Crystal	Functional	Remark	Reaction energy (each species adsorbed separately) [eV]
reaction Ta(CO)* → Ta* + CO* on N-terminated ε-TaN(10-11)	rev-vdW-DF2	this method puts whole depositions too far uphill	1.10
CH3C(CH3)NC(CH3)N(a) → CH3C(CH2)NC(CH3)N(a) + H(a) on NiAl(110)-Al/Ni	RPBE//rev-vdW-DF2	not checked against measurements	0.03